| Crystal | Symmetry | Case | Theory | Result |
|---|---|---|---|---|
| SnGe3Si6 | I-4m2 | -3% uniaxial strain along [110] | PET-MAD-S 1.6 (machine-learned potential) | lowest ω_opt(Γ) (< 0 if imaginary) 67.26 cm⁻¹ |
| orthorhombic Ga₂Al₃P₃As₂ | No. 44 | - | HSE06 | theoretical VBM–CBM gap 2.12 eV |